Computed values

formula & symmetry & case & theory & remark & mean outward displacement of first-shell atoms from the defect site [angstrom] & displacement d$_{max}$ of the most displaced host atom [angstrom] \\
\hline
hexagonal ScAl$_3$C$_3$ & #194 & neutral Al vacancy (3-fold site), 42-atom cell & DFT (PBEsol) & - & 0.004 & 0.118 \\
rhombohedral RuNi & #166 & neutral Ni vacancy, 32-atom cell & DFT (PBEsol) & - & -0.013 & 0.022 \\
tetragonal ordered GaP$_{0.25}$As$_{0.75}$ & #121 & neutral As vacancy (site 2 of 2), 32-atom cell & DFT (PBE) & - & -0.097 & 0.527 \\
2H-molybdenum disulfide & #194 & neutral Mo vacancy, 24-atom cell & r2SCAN+rVV10 & - & 0.005 & 0.045 \\
triclinic BiSbSeTe$_2$ & #1 & neutral Bi on the Se site (3-fold site), 30-atom cell & DFT (PBEsol) & - & -0.030 & 0.167 \\
Ti2TaNbAl12 & Pmmm & neutral Ta-on-Al antisite (site 1 of 6), 32-atom cell & r2SCAN meta-GGA & - & 0.025 & 0.072 \\
rhombohedral NaSbSSe & #160 & neutral Se on the Na site, 28-atom cell & DFT (PBE) & - & 0.075 & 0.361 \\
ScGaAlInO6 & R3 & neutral Al-on-In antisite, 40-atom cell & r2SCAN meta-GGA & - & -0.167 & 0.224 \\
Zr$_2$CSn MAX phase & #194 & neutral C vacancy, 32-atom cell & r2SCAN meta-GGA & - & 0.074 & 0.076 \\
tetragonal sodium iron arsenide & #129 & neutral Fe vacancy, 24-atom cell & DFT (PBEsol) & doubtful & -0.091 & 0.131 \\
trigonal InGaAlAs$_3$ & #156 & neutral Al vacancy, 24-atom cell & r2SCAN meta-GGA & - & -0.111 & 0.210 \\
tetragonal Ca$_4$PSbO & #107 & neutral Ca vacancy (6-fold site), 35-atom cell & DFT (PBEsol) & - & 0.528 & 0.528 \\
beta-silicon nitride & - & neutral Si vacancy, 28-atom cell & DFT (PBEsol) & - & 0.109 & 0.163 \\
Se & P3121 & neutral Se vacancy, 27-atom cell & PBE+D3(BJ) & - & -0.119 & 0.154 \\
cubic RbCdF3 & Pm-3m & neutral Cd vacancy, 40-atom cell & DFT (PBEsol) & - & 0.136 & 0.252 \\
trigonal ordered In$_{0.25}$Ga$_{0.75}$Se & #156 & neutral In on the Ga site (site 1 of 3), 32-atom cell & PBE+D3(BJ) & - & 0.123 & 0.201 \\
orthorhombic PtPdSi$_2$ & #26 & neutral Si on the Pd site, under -2% of biaxial strain in the (001) plane (on the ordered crystal's own axes), 32-atom cell & DFT (PBE) & - & 0.001 & 0.211 \\
monoclinic ordered Sc$_{0.625}$Al$_{0.375}$N & #12 & neutral Al vacancy (site 2 of 2), 32-atom cell & r2SCAN meta-GGA & - & 0.149 & 0.158 \\
trigonal ordered Sc$_{0.5}$Ga$_{0.5}$N & #156 & neutral Sc vacancy, 36-atom cell & r2SCAN meta-GGA & - & 0.053 & 0.230 \\
tetragonal potassium tetrachloropalladate(II) & #123 & neutral Pd vacancy, under +0.75% of biaxial strain in the (001) plane, 28-atom cell & DFT (PBEsol) & - & 0.182 & 0.191 \\
trigonal GeSb$_4$Te$_4$ & #164 & neutral Sb vacancy (3-fold site), 36-atom cell & DFT (PBE) & - & -0.034 & 0.325 \\
tetragonal In$_2$AlSb$_3$ & #119 & neutral In vacancy, 30-atom cell & DFT (PBEsol) & - & -0.499 & 0.565 \\
monoclinic YSc$_2$N$_3$ & #12 & neutral Sc vacancy (site 1 of 2), 24-atom cell & r2SCAN meta-GGA & - & 0.146 & 0.164 \\
trigonal Al$_6$N$_5$P & #156 & neutral P on the N site (site 1 of 5), 36-atom cell & DFT (PBEsol) & - & 0.330 & 0.675 \\